We ran transition-state theory on RPBE//r2SCAN+rVV10 on the reaction SiH2Cl2(g) → SiHCl2* + H* (dissociative adsorption; SiHCl2 goes to the Si adatom and H to the Si rest atom) at an adatom and the nearest rest atom (bare Si and bare Si) on clean Si(111) 2×2 surface with Si adatoms (1.54 nm² surface cell) (remark: r2SCAN+rVV10 missed its lab check on barriers) and found that its log10 of the rate of crossing the barrier in s⁻¹ (from the gas at 1 Torr, per free site, 400 °C) is -4.5, its log10 of the rate of crossing the barrier in s⁻¹ (from the gas at 1 Torr, per free site, 600 °C) is -3.0, its log10 of the rate of crossing the barrier in s⁻¹ (from the gas at 1 Torr, per free site, 800 °C) is -1.9 and its log10 of the rate of crossing the barrier in s⁻¹ (from the gas at 1 Torr, per free site, 1000 °C) is -1.2.